First-principles data

When the etch step (*O)SiF3 + HCl(g) → *OH + SiClF3(g) (HCl breaking the last Si-O back bond; once the site has reacted with 2 HF; the site also has a dative bond to *NH2) on non-crystalline Si<sub>2</sub>N<sub>2</sub>O with functional groups at areal densities of 1.7 nm⁻² (NH<sub>2</sub>), 3.4 nm⁻² (OH) and 3.4 nm⁻² (NH) (at the Si that loses its 1.77 Å bond, starting from F at 1.64, 1.64, 1.67 Å, N at 1.75 Å and O at 1.77 Å, 1.18 nm² surface cell) is calculated with r2SCAN+rVV10 (remark: not checked against measurements; its edge-sharing tetrahedra may be unusually reactive; one patch of a glass that a learned potential made; one site of one small amorphous model; the by-product is still bonded; the reference surface relaxed to a lower form; the surface is metastable, as it has a lower form), the ΔE (separated reactants → adsorbed products) is 0.38 eV.